Task: estimate the r2SCAN+rVV10 result for Na$_{3}$InGa$_{2}$O$_{6}$ [C2/m, #12].
Answer: magnetization M 0.0 μB/atom

Q: What does r2SCAN give for Hf3N4 [Fd-3m]?
A: The E$_{form}$ is -1.9 eV atom⁻¹.

Q: What does r2SCAN give for CsCu$_{6}$O$_{8}$ [P4/m, #83] (remark: the magnetic order is undecided)?
A: The magnetization M is 0.0 μB/atom.

Q: What does r2SCAN+rVV10 give for Rb2Ge2SiO7 [Cc]?
A: The mass density is 3.99 g/cc, the energy relative to competing phases is 35 meV/atom and the cohesive energy (E$_{coh}$) is 5.12 eV atom⁻¹.